Calculated properties

MnFeN2 in I-42d by r2SCAN => C11 219 GPa, C12 144 GPa, C13 137 GPa, C33 211 GPa, C44 74.8 GPa, C66 68.6 GPa
NiMgEuH4 in P2_13 by r2SCAN => abs(CQ) for Mg 12.1 MHz, position of the highest-frequency peak in the magnesium NQR spectrum 3.64 MHz, electric field gradient Vzz at Ni -3.15 ×10²¹ V/m², Ni quadrupolar asymmetry parameter ηQ 0.00, abs(CQ) for Ni 12.3 MHz, position of the highest-frequency peak in the nickel NQR spectrum 6.16 MHz